First-principles data

Crystal; Space group; Case; Theory; Remark; Result; measured
(001)-oriented AgAl surface; No. 227; thickness t = 4.0 Å; HISS; doubtful: it includes the strain energy of another functional's geometry; specific surface energy 1.0 J/m²; -
Ba3RhC3N3; P63/m; Al substituting for C, 1 in 12; r²SCAN; -; max. atomic spin moment m_s 0.031 μB; -
Cs₂VBr₆; No. 225; indium atom occupying a vanadium lattice site (In_V), 1 out of 4; r²SCAN; -; "cell parameter a 10.80 Å; mean distance between the dopant and its 6 nearest neighbours 2.703 Å; relative change in volume per atom 1.541 %"; -
(101̄0)-oriented Ti₄Ru surface; No. 166; thickness t = 7.7 Å; HSE03; doubtful: it includes the strain energy of another functional's geometry; specific surface energy 2.5 J/m²; -
HfTa5N6; P-3m1; P substituting for N (site 3 of 3), 1 in 24; r²SCAN; -; "cell parameter a 2.958 Å; lattice parameter c 17.69 Å; mean distance between the dopant and its 6 nearest neighbours 2.392 Å; relative change in volume per atom 2.247 %"; -
(112̄0)-oriented InVSe₂ surface; No. 187; thickness t = 4.9 Å; HISS; doubtful; computed smallest direct gap 0.837 eV; -
(100)-oriented FrCdP surface; No. 129; thickness t = 6.7 Å; r2SCAN+SOC; doubtful: it includes the strain energy of another functional's geometry; specific surface energy 0.4 J/m²; -
6R-TaSe₂; -; -; optPBE-vdW; -; electronic DOS in a window of about ±0.4 eV centered on the Fermi energy 0.562 states/eV per atom; -
Pt₁₁In₅; No. 10; neutral platinum monovacancy (VPt) (site 3 of 7), Pt-rich environment, 32 atoms per supercell; GGA-PBEsol; -; E_f 1.2 eV; -
(010)-oriented TiAl₂ surface; No. 59; thickness t = 5.6 Å; GGA-PBEsol; -; specific surface energy 1.7 J/m²; -
Nb₃S₄; No. 164; two-dimensional (2D) nanosheet, layer count 1; HSE06+D3(BJ); -; computed band gap E_g 0.0 eV; bulk Nb3S4 (P63/m): band gap 0 eV (a metal, no gap)
Pb5S3Te2; R-3m; (010) surface, 4.3 Å film; HSE; doubtful: it includes the strain energy of another functional's geometry; specific surface energy 0.2 J/m²; -